First-principles data

Calculations on La₂Sc₂Bi₂P (I4/mmm, tetragonal) with r2SCAN+rVV10 yield an imaginary part of the interband dielectric function at 3 eV of 12 and an imaginary part of the interband dielectric function at 5 eV of 11. Calculations on SrNi₂Zn₂ (I4/mmm, tetragonal) with DFT-r2SCAN yield an imaginary part of the interband dielectric function at 0.5 eV of 46, an imaginary part of the interband dielectric function at 0.75 eV of 26, an imaginary part of the interband dielectric function at 1 eV of 28, an imaginary part of the interband dielectric function at 1.25 eV of 30, an imaginary part of the interband dielectric function at 1.5 eV of 26 and an imaginary part of the interband dielectric function at 2 eV of 20. With DFT-r2SCAN, we obtain for URh6Pb (P4/mmm) an imaginary part of the interband dielectric function at 3 eV of 23 and an imaginary part of the interband dielectric function at 5 eV of 9.4. Calculations on Y₂Ag₂Ge₃ (Cmcm, orthorhombic) with DFT-r2SCAN yield an imaginary part of the interband dielectric function at 0.5 eV of 34, an imaginary part of the interband dielectric function at 0.75 eV of 31, an imaginary part of the interband dielectric function at 1 eV of 22, an imaginary part of the interband dielectric function at 1.25 eV of 19, an imaginary part of the interband dielectric function at 1.5 eV of 20 and an imaginary part of the interband dielectric function at 2 eV of 22. With DFT-r2SCAN, we obtain for NbAuZnAl (Pmmm) an imaginary part of the interband dielectric function at 3 eV of 13 and an imaginary part of the interband dielectric function at 5 eV of 12. Calculations on NiHf₂N₂ (I4/mmm, tetragonal) with DFT-r2SCAN yield an imaginary part of the interband dielectric function at 3 eV of 7.5 and an imaginary part of the interband dielectric function at 5 eV of 9.1. With DFT-r2SCAN, we obtain for La₂Zn₅Ge (Cmcm, orthorhombic) an imaginary part of the interband dielectric function at 3 eV of 14 and an imaginary part of the interband dielectric function at 5 eV of 8.3. Calculations on Sc6Cu5Ge (Immm) with DFT-r2SCAN yield an imaginary part of the interband dielectric function at 0.5 eV of 71, an imaginary part of the interband dielectric function at 0.75 eV of 25, an imaginary part of the interband dielectric function at 1 eV of 15, an imaginary part of the interband dielectric function at 1.25 eV of 14, an imaginary part of the interband dielectric function at 1.5 eV of 11 and an imaginary part of the interband dielectric function at 2 eV of 9.9. With DFT-r2SCAN, we obtain for La₂Pt₆InB (R-3m, rhombohedral) an imaginary part of the interband dielectric function at 3 eV of 13 and an imaginary part of the interband dielectric function at 5 eV of 8.7. With DFT-r2SCAN, we obtain for YPdAgSi₂ (I-4m2, tetragonal) an imaginary part of the interband dielectric function at 3 eV of 10 and an imaginary part of the interband dielectric function at 5 eV of 8.0. Calculations on NiRh2Ir (I4/mmm) with DFT-r2SCAN yield an imaginary part of the interband dielectric function at 3 eV of 16 and an imaginary part of the interband dielectric function at 5 eV of 5.0. With DFT-r2SCAN, we obtain for Ba₂PtAu (P2₁/m, monoclinic) an imaginary part of the interband dielectric function at 0.5 eV of 8.6, an imaginary part of the interband dielectric function at 0.75 eV of 6.7, an imaginary part of the interband dielectric function at 1 eV of 6.7, an imaginary part of the interband dielectric function at 1.25 eV of 6.3, an imaginary part of the interband dielectric function at 1.5 eV of 5.2 and an imaginary part of the interband dielectric function at 2 eV of 13.